DFT results

* monoclinic HfO2, Ta–Y defect pair (TaHf–YHf), charge -1, spin 1/2, about C1 symmetry, nucleus: Hf with 7 O at 2.06 to 2.25 Å, 3.43 Å from the atom with the most spin: DFT-HSE06 Voronoi atomic spin population ρ 0.008 electrons, d-orbital spin population in the atom's PAW sphere 0.008 electrons
* β-Si3N4 [P63/m], interstitial Ir, charge -2, spin 1/2, about C3h symmetry, nucleus: Ir with 3 Si at 2.45 Å and 3 N at 2.57 Å, part of the defect and with the most spin: DFT-HSE06 (remark: this charge is never the stable one) Voronoi atomic spin population ρ 0.363 electrons, local s-channel spin population (PAW-sphere projection) 1.186 electrons, site-projected net spin of p character (PAW sphere) -0.001 electrons, d-orbital spin population in the atom's PAW sphere -0.039 electrons, f-orbital spin population in the atom's PAW sphere 0.001 electrons
* 4H-SiC, Be–Be defect pair (BeSi–BeSi), 4H polytype, charge -1, spin 1/2, on the hexagonal site of Si and the hexagonal site of Si, about C1 symmetry, nucleus: Si with 4 C at 1.86 to 1.90 Å, 1.86 Å from the atom with the most spin: r2SCAN on HSE06 geometries Voronoi atomic spin population ρ 0.003 electrons
* Si, Zn–Li defect pair (Zn_Si–Li_i), charge 0, spin 1/2, about C1 symmetry, nucleus: Si with 3 Si at 2.33 to 2.37 Å, 1 Zn at 2.45 Å and 1 Li at 2.65 Å, 3.85 Å from the atom with the most spin: DD-PBE0 on HSE06 geometries (remark: probably depends on the cell's size) Voronoi atomic spin population ρ 0.083 electrons